DFT results

r²SCAN with independent particles and HSE06's gap, at long wavelengths run on elpasolite Cs2KLuF6, gap: HSE06, wavelength: 589, thickness: 500 finished: long-wavelength refractive index (IPA) = 1.46, zero-frequency birefringence at the independent-particle level = 0.000
r2SCAN meta-GGA run on orthorhombic MgPb3 in #71 finished: total magnetic moment per atom = 0.0 Bohr magnetons per atom
r2SCAN meta-GGA run on theta-CuGa2 in P4/mmm finished: crystal density = 7.39 g cm⁻³, decomposition energy (negative if stable) = 20 meV atom⁻¹, DOS(E_F) = 0.24 per eV per atom
r²SCAN+rVV10 run on orthorhombic potassium germanium triiodide in #33 finished: min. optical phonon freq. (Γ point) = 20 1/cm, highest zone-centre vibrational frequency including the LO shift = 174 1/cm, average frequency of the IR-active modes = 76 1/cm
DFT-LDA run on trigonal LiHfCuP2 in #156 finished: total magnetic moment per atom = 0.0 Bohr magnetons per atom
r²SCAN+rVV10 run on orthorhombic Sr2YH7 in #44 finished: crystal density = 3.48 g cm⁻³, decomposition energy (negative if stable) = 34 meV atom⁻¹, atomization energy per atom = 3.13 eV/atom
r²SCAN+rVV10 run on tetragonal RbCdVSe4 in #82 finished: crystal density = 4.57 g cm⁻³, decomposition energy (negative if stable) = 62 meV atom⁻¹, atomization energy per atom = 3.43 eV/atom
HSE06 hybrid DFT run on tetragonal RbNaO in #129 finished: computed band gap = 3.8 eV
r²SCAN+rVV10 run on 3R-Nb2CS2 finished: crystal density = 5.47 g cm⁻³, decomposition energy (negative if stable) = 66 meV atom⁻¹, atomization energy per atom = 6.50 eV/atom, DOS(E_F) = 0.16 per eV per atom
r²SCAN+rVV10 with independent particles and HSE06's gap, at 589 nm run on monoclinic ordered GeI0.5Cl1.5 in #6 finished: birefringence at 589 nm (if below the direct band gap) = 0.358, refractive index at 589 nm (for photon energies below the direct gap) = 2.36
HSE06 with spin-orbit coupling run on P-aurous bromide finished: difference between the direct and fundamental band gaps (HSE06+SOC) = 0.06 eV, spin–orbit lowering of the HSE06 gap E_g = 0.10 eV
a constant relaxation time in r²SCAN with spin-orbit coupling run on RbPbSb in Imm2, temperature: 600 finished: thermopower of the undoped material at 600 K = 119 uV/K
r²SCAN+rVV10 run on monoclinic LiWO2N in #9 finished: low-frequency dielectric constant = 25
DFT-LDA run on RhBeB in Pmn21 finished: attenuation length at a wavelength of 30.4 nm from time-dependent DFT = 18.9 nm, attenuation length at a wavelength of 58.4 nm from time-dependent DFT = 7.7 nm, reflectance at a wavelength of 30.4 nm from time-dependent density functional theory = 1.08 %, reflectance at a wavelength of 58.4 nm from time-dependent density functional theory = 19.6 %
the learned potential PET-MAD, at its own relaxed structure and not DFT's run on tetragonal SrPd2Al2 in #139 finished: mean atomic volume of the MLFF-optimized structure = 20.56 Å3/atom, E_f (MLIP energies, MLIP-relaxed geometries) = -0.740 eV/atom, machine-learned force field energy above the hull of competing phases at MLFF-optimised geometries = 49 meV atom⁻¹
DD-r²SCANH with spin-orbit coupling run on InI in Cmcm finished: computed band gap = 1.9 eV